Simulation summary

We ran r2SCAN meta-GGA on InCu$_{2}$Ca (Fm-3m) and found that its density is 6.40 g/cm³, its energy above competing phases is 164 meV/atom, its cohesive energy is 3.21 eV/atom and its states at Fermi level is 0.43 per eV per atom.